First-principles data

HSE gives a neutral vacancy on the Ge sublattice (V_Ge) (site 2 of 5) in C1 Ge5 Si3 Sn3 in Cm (36-atom supercell) an electronic density of states near the Fermi level (within about 0.4 eV) of 0.125 states/eV per atom. GGA-PBEsol predicts that Ba incorporated on the La sublattice (Ba_La) in Ag3 Al4 Cu1 La2 in C222 (1 of 6 replaced) has an electronic density of states near the Fermi level (within about 0.4 eV) of 0.620 states/eV per atom. GGA-PBEsol predicts that Mn substituting for V in Ti2VMoC4 in R3m (1 in 4) has an electronic density of states near the Fermi level (within about 0.4 eV) of 0.379 states/eV per atom, a spin polarisation of the electronic states near the Fermi level of -5.20 % and a largest atomic spin magnetic moment of 1.818 μB. MS-PBEl gives Ge3 Y5 in P6_3/mcm an electronic density of states near the Fermi level (within about 0.4 eV) of 0.558 states/eV per atom. HSE gives a neutral Ta-on-Nb antisite in TaNbRu4Co2 in P4/mmm (32-atom cell) an electronic density of states near the Fermi level (within about 0.4 eV) of 0.724 states/eV per atom. r²SCAN predicts that a neutral Al vacancy in La6Al2O in Fm-3m (36-atom cell) has an electronic density of states near the Fermi level (within about 0.4 eV) of 1.066 states/eV per atom. r²SCAN gives a neutral Cu antisite on the Al site (Cu_Al) in Al1 Cu2 Pt1 in C2/m (36-atom supercell) an electronic density of states near the Fermi level (within about 0.4 eV) of 0.294 states/eV per atom. HSE12s gives Bi3 Sb1 Sn3 in P-1 an electronic density of states near the Fermi level (within about 0.4 eV) of 0.473 states/eV per atom. GGA-PBEsol gives Co incorporated on the Ir sublattice (Co_Ir) in Ir1 Ni1 V6 in Pm-3 (1 of 4 replaced) an electronic density of states near the Fermi level (within about 0.4 eV) of 1.061 states/eV per atom. LDA predicts that Cr4 Se8 Sn1 in R-3m has an electronic density of states near the Fermi level (within about 0.4 eV) of 0.509 states/eV per atom, a spin polarisation of the electronic states near the Fermi level of 81.17 % and a largest atomic spin magnetic moment of 3.142 μB. GGA-PBEsol predicts that Pt incorporated on the Co sublattice (Pt_Co) in Co1 Fe2 Sn3 in Cmmm (1 of 6 replaced) has an electronic density of states near the Fermi level (within about 0.4 eV) of 0.854 states/eV per atom, a spin polarisation of the electronic states near the Fermi level of -40.50 %, a total spin magnetic moment of the cell of 14.59 μB and a largest atomic spin magnetic moment of 1.555 μB. HSE gives C5 Ta2 Ti2 W1 in R-3m an electronic density of states near the Fermi level (within about 0.4 eV) of 0.254 states/eV per atom.